Simulation summary

Q: What does r2SCAN+U give for rhombohedral ZnNi<sub>4</sub>O<sub>5</sub> (zinc nickel oxide) (space group R-3m)?
A: The theoretical band gap is 2.93 eV.

Q: What does HSE give for orthorhombic KCuS (potassium copper sulfide) (space group Cmcm)?
A: The theoretical band gap is 2.61 eV.

Q: What does r²SCAN give for trigonal LiGaAl<sub>2</sub>SnAs<sub>4</sub> (space group P3m1)?
A: The theoretical band gap is 0.87 eV.

Q: What does r²SCAN give for cubic KNiH<sub>3</sub> (potassium nickel hydride) (space group Pm-3m)?
A: The theoretical band gap is 0.93 eV.

Task: estimate the G0W0 with spin-orbit coupling result for orthorhombic MgAlSiAs<sub>3</sub> (space group C222<sub>1</sub>).
Answer: theoretical band gap 2.17 eV

Q: What does HSE give for orthorhombic VO<sub>2</sub>Cl (space group Pnma)?
A: The theoretical band gap is 3.38 eV.

Q: What does HSE give for hexagonal LiVS<sub>2</sub> (lithium vanadium sulfide) (space group P6<sub>3</sub>mc)?
A: The theoretical band gap is 1.49 eV.

Q: What does HSE give for rhombohedral Y<sub>4</sub>NiRh<sub>3</sub>BiTe<sub>3</sub> (space group R3m)?
A: The theoretical band gap is 0.81 eV.